According to r2SCAN, Na$_{2}$HgGeTe$_{4}$ (No. 82) has a volume of 36.3 Å³/atom.

At the PBEsol level, Sr$_{5}$Hg$_{2}$ (No. 15) shows a volume of 40.7 Å³/atom.